DFT results

OFR2 run on ordered Ba0.75Ca0.25TaIr (I4mm), +2.4% axial strain in the [100] direction finished: D(E) averaged from about 0.4 eV below to about 0.4 eV above EF = 0.835 states/eV per atom
DFT (PBEsol) run on Fe7Cr6 (R-3m), keeping the Fe7Mo6 lattice (remark: doubtful) finished: D(E) averaged from about 0.4 eV below to about 0.4 eV above EF = 1.412 states/eV per atom, spin polarisation of the electronic states near the Fermi level = -2.11 %, highest spin moment of any atom = 1.906 Bohr magnetons
rMS-RPBEl run on Ge5Si10C (P3m1), biaxially strained by +2% in the (0001) plane, cell otherwise fixed finished: D(E) averaged from about 0.4 eV below to about 0.4 eV above EF = 0.055 states/eV per atom
TM run on Pt3O8 (R-3), biaxially strained by +2% in the (0001) plane, cell otherwise fixed finished: D(E) averaged from about 0.4 eV below to about 0.4 eV above EF = 0.672 states/eV per atom, strain-induced change in total energy = 7.554 meV atom⁻¹, average in-plane normal stress (+ tensile, − compressive) = 5.904 GPa